{"formula": "tetragonal Ga2Mg", "sg": "I4/mmm, No. 139", "xc": "r2SCAN meta-GGA", "E_f [eV/atom]": -0.02, "measured": "Ga2Mg (phase not stated): formation enthalpy -34.2 kJ/mol (referred to solid Mg and solid Ga)"}
{"formula": "cubic BaZrO3", "sg": "Pm-3m", "case": "Y substituting for Ba, 1 in 8", "xc": "BEEF-vdW", "remark": "doubtful: it includes the strain energy of another functional's geometry", "ΔE_sub [eV]": 1.77}
{"formula": "tetragonal InPu(110) surface", "sg": "P4/mmm, No. 123", "case": "d_slab = 8.8 Å", "xc": "r2SCAN+SOC", "remark": "doubtful: differences from other cells or methods may come from unequal k-meshes, smearings or other settings", "net magnetization [μ_B/atom]": 2.82}
{"formula": "orthorhombic Ba4CuPd3", "sg": "Pmm2, No. 25", "case": "substitutional Au on the Pd site (Au_Pd) (site 1 of 3), 1 in every 12 substituted", "xc": "r2SCAN meta-GGA", "density of electronic states g(E) within roughly 0.4 eV on either side of the Fermi level [states/eV per atom]": 0.486}
{"formula": "tetragonal NiPd3S4", "sg": "P4_2/m, No. 84", "xc": "MACE-MPA-0 (machine-learned potential)", "atomic volume [Å^3/atom]": 17.4}
{"formula": "B20 PtAl", "sg": "P213", "xc": "SevenNet-0 (machine-learned potential)", "atomic volume [Å^3/atom]": 14.9}
{"formula": "orthorhombic O2PdRb2(010) surface", "sg": "Cmc2_1, No. 36", "case": "d_slab = 22.3 Å", "xc": "GGA-PBEsol", "conduction band minimum below the vacuum level [eV]": 1.55}
{"formula": "STeW", "case": "sheet", "xc": "rev-vdW-DF2", "ionization potential [eV]": 5.03}
{"formula": "orthorhombic Ba5S3SeTe", "sg": "Imm2, No. 44", "xc": "HSE06 hybrid DFT", "calculated energy gap [eV]": 2.61}
{"formula": "rhombohedral Ag6Cu(11-20) surface", "sg": "R-3m, No. 166", "case": "d_slab = 7.1 Å", "xc": "HSE06 hybrid DFT", "calculated energy gap [eV]": 0.00}
{"formula": "cubic AlCoMnPt(110) surface", "sg": "F-43m, No. 216", "case": "d_slab = 8.4 Å", "xc": "LDA (VWN)", "remark": "doubtful", "degree of spin polarisation around EF [%]": -15.86}
{"formula": "orthorhombic Pb2SSe(100) surface", "sg": "Pmn2_1, No. 31", "case": "d_slab = 4.3 Å", "xc": "PBE0@PBE", "ionization potential [eV]": 5.61}
{"formula": "WMoGe2Si2", "sg": "Amm2", "case": "neutral Mo vacancy, 36-atom cell, from the pure elements", "xc": "HSE06 hybrid DFT", "remark": "doubtful: it includes the strain energy of another functional's geometry", "formation energy E_f [eV]": 3.18}
{"formula": "tetragonal Cu3NiSc4(110) surface", "sg": "P4/mmm, No. 123", "case": "d_slab = 4.5 Å", "xc": "r2SCAN meta-GGA", "density of electronic states g(E) within roughly 0.2 eV on either side of the Fermi level [states/eV per atom]": 0.944}
{"formula": "tetragonal AlCu2InS4", "sg": "I-42m, No. 121", "xc": "r2SCAN meta-GGA", "harmonic average of the effective mass of holes over crystal directions [m₀]": 0.535}
{"formula": "orthorhombic AlGaPtSc(110) surface", "sg": "Cmc2_1, No. 36", "case": "d_slab = 11.5 Å", "xc": "HISS", "calculated energy gap [eV]": 0.00}
{"formula": "tetragonal Mo2NbW3(110) surface", "sg": "P4/mmm, No. 123", "case": "d_slab = 8.9 Å", "xc": "r2SCAN meta-GGA", "surface energy [J/m²]": 3.15}
{"formula": "L12 Ir3Ta", "sg": "Pm-3m, No. 221", "case": "substitutional Fe on the Ir site (Fe_Ir), 1 in every 24 substituted", "xc": "r2SCAN meta-GGA", "ΔE_sub [eV]": 1.45}
{"formula": "rhombohedral HoLiSe2", "sg": "R-3m, No. 166", "xc": "HISS", "net magnetization [μ_B/atom]": 1.00}
{"formula": "hexagonal BiK2Rb(11-20) surface", "sg": "P-6m2, No. 187", "case": "d_slab = 15.4 Å", "xc": "HISS+SOC", "remark": "doubtful: the k-mesh, or the interpolation on it, may be too coarse", "conduction band minimum below the vacuum level [eV]": 2.59}
{"formula": "tetragonal Cs2I4Te", "sg": "I4/mmm, No. 139", "case": "neutral vacancy on the Te sublattice (V_Te), 28-atom cell, chemical potentials of the pure elements", "xc": "r2SCAN+D3(BJ)-ATM", "remark": "doubtful: it includes the strain energy of another functional's geometry", "formation energy E_f [eV]": 1.96}
{"formula": "Rb2TeSeS4", "sg": "P1", "xc": "MACE-MPA-0 (machine-learned potential)", "atomic volume [Å^3/atom]": 34.0}
{"formula": "tetragonal NiPt4(110) surface", "sg": "I4/m, No. 87", "case": "d_slab = 4.3 Å", "xc": "PBEsol+DMFT", "calculated energy gap [eV]": 0.00}
{"formula": "monoclinic As6CoPd(110) surface", "sg": "C2/m, No. 12", "case": "d_slab = 8.9 Å", "xc": "GGA-PBEsol", "density of electronic states g(E) within roughly 0.2 eV on either side of the Fermi level [states/eV per atom]": 0.343}
{"formula": "tetragonal CdN2Si(110) surface", "sg": "I-42d, No. 122", "case": "d_slab = 6.7 Å", "xc": "HSE06 hybrid DFT", "average nearest-neighbor distance [Å]": 1.807, "z_max − z_min of the slab's atomic positions [Å]": 5.784, "closest atom–atom distance [Å]": 1.642}
{"formula": "orthorhombic As4Ga7P3", "sg": "Imm2, No. 44", "case": "substitutional Ge on the Ga site (Ge_Ga) (site 4 of 7), 1 in every 14 substituted", "xc": "HSE06 hybrid DFT", "calculated largest eigenvalue gap in the neighborhood of the Fermi level [eV]": 1.159, "calculated HOMO-LUMO energy gap ΔEHL [eV]": 0.000}
{"formula": "monoclinic Al5Ru6Ta", "sg": "C2/m, No. 12", "case": "substitutional Au on the Ru site (Au_Ru) (next to 7 Al, 6 Ru and 1 Ta), 1 in every 18 substituted", "xc": "GGA-PBEsol", "density of electronic states g(E) within roughly 0.4 eV on either side of the Fermi level [states/eV per atom]": 0.552}
{"formula": "cubic NiY2Zn", "sg": "Fm-3m, No. 225", "xc": "WC", "E_f [eV/atom]": -0.36}
{"formula": "Eu2H3Br", "sg": "P-3m1", "case": "(11-20) surface, 4.0 Å film", "xc": "HSE06 hybrid DFT", "ionization potential [eV]": 3.56}
{"formula": "Rb2H2Te", "sg": "C2/c", "case": "(010) surface, 8.9 Å film", "xc": "PET-OMAD-S (machine-learned potential)", "surface energy [J/m²]": 0.16}
{"formula": "monoclinic CaP2", "sg": "P2_1/m, No. 11", "xc": "HISS", "atomic volume [Å^3/atom]": 20.4}
{"formula": "tetragonal In8Sr", "sg": "I4/mmm, No. 139", "case": "neutral interstitial Sr (Sr_i), 27-atom simulation cell", "xc": "GGA-PBEsol", "remark": "doubtful: the cells may differ in a second way, such as a distortion that only some of them made, so their differences needn't come from the stated change", "density of electronic states g(E) within roughly 0.4 eV on either side of the Fermi level [states/eV per atom]": 0.445}